DFT results

* KGdRu₄P₄ in P4/mmm: r2SCAN modulus of rigidity (G) 54 GPa, E 133 GPa